Pca2_1 Hf0.5Zr0.5O2:(Y,Ce) with 6.25% Y and 3.12% Ce on the cation sublattice and 1.56% charge-compensating V_O on the O sublattice (zero stress, single Zr15Hf14Y2CeO63 SQS, homogeneous polarization switching via Pbcm, O ions crossing the cation planes) was studied in HSE06 on r2SCAN+rVV10 geometries, where its computed bandgap (at the transition state) equals 3.42 eV.

an interstitial Tl solute atom in organically modified silicate glass (SiCOH) with two methyl groups to every three Si (q = +2, EF = Eg/2 above the VBM, average of the lowest-energy sites of all cells) was studied in r²SCAN (remark: not checked against measurements; the glass is a bond-switching model; charge or spin leaves the guest in some cells), where its solution energy relative to bulk Tl equals 4.57 eV and its solution energy (atomic Tl reference) equals 2.49 eV.

F on O's site in amorphous In-Ga-Zn oxide (In:Ga:Zn = 2:1:1) (at an O site originally bonded to Ga at 1.86 Å, Ga at 1.90 Å, In at 2.05 Å) was studied in DD-PBE0 (remark: a learned potential made the glass; not checked against measurements; one site in one model; includes a lasting rearrangement of the glass), where its (+/-) CTL below the CBM equals 0.15 eV.

Within r2SCAN ΔSCF on r2SCAN+rVV10 geometries, a Mo atom (in Cl3H3MoN2; bonded to N and 3 Cl, and to N of the surface) of the adsorbed product of the step N-MoCl4* + N2H4 → N-MoCl3(NHNH2)* + HCl (earlier: MoCl5 binds at N-H and loses Cl as HCl) on β-Si3N4(0001) with 6.0 NH2 and 6.0 NH per nm² (coverage 0.67 per nm²) (remark: not checked against measurements; the product may have lower forms; about the mean of a spin-split line; functionals disagree widely; less sure for a transition metal in a compound) is found to have a core-level Mo 3d5/2 binding-energy shift (relative to Mo bonded to 6 C in gaseous hexacarbonylmolybdenum) of -0.86 eV, an initial-state part of the Mo 3d5/2 shift (relative to Mo bonded to 6 C in gaseous hexacarbonylmolybdenum) of 0.15 eV and a final-state (screening) part of the Mo 3d5/2 shift (relative to Mo bonded to 6 C in gaseous hexacarbonylmolybdenum) of -1.01 eV.

Within rev-vdW-DF2, an ordered monolayer of the thiol C4H10S (R-SH → RS* + ½ H2, R = butyl) on pristine (111) facet of Pt (grafting density 3.75 molecules/nm², 1 per simulation cell) (remark: not checked against measurements) is found to have a grafting energy per molecule from the vapour onto the ungrafted surface (favourable when negative) of -1.86 eV, a monolayer formation energy per unit area from the uncoated surface and the gas (negative if favourable) of -7.0 eV/nm² and a work function Φ of the uncoated substrate of 5.97 eV.

decomposition of adsorbed Al(CH3)Cl2 to adsorbed AlCl2 and adsorbed CH3 on Al/Ir-terminated IrAl(110) was studied in optB88-vdW//rev-vdW-DF2 (remark: this method puts whole depositions too far uphill), where its reaction energy relative to isolated adsorbed species, without coadsorbate interactions equals -0.14 eV.

Within ωB97X-D3(BJ), gaseous YCl3(OH2)⁺ (doublet, cation of: aquatrichloroyttrium) is found to have a θ_max(Cl–Y–O) of 120 °.

Within rev-vdW-DF2, an ordered monolayer of the phosphonic acid C8H19O3P (R-PO(OH)2 → RPO3H* + ½ H2, R = octyl) on pristine (0001) facet of Ru (grafting density 3.17 molecules/nm², 1 per simulation cell) (remark: this kind of calculation missed its lab check; such changes were mostly too negative) is found to have an overlayer-induced change in work function ΔW of -2.10 eV.